Simulation summary

With DFT-PBEsol, we obtain for As1 Cl1 Cu2 in P3m1 (+1% biaxial strain in the (0001) plane) a lattice strain perpendicular to the (0001) planes of -0.773 %. With DFT-r2SCAN, we obtain for As1 In3 Sb2 in Imm2 an incompressibility of 50 GPa. With DFT-PBEsol, we obtain for Ca3 O7 Ru2 in I4/mmm a density of electronic states g(E) within roughly 0.4 eV on either side of the Fermi level of 0.439 states/eV per atom and a DOS spin polarization near EF of -17.10 %. With MACE-MPA-0 (machine-learned potential), we obtain for La2 Sc1 Ta1 in Pmm2 a volume per atom of 26.5 Å³ per atom.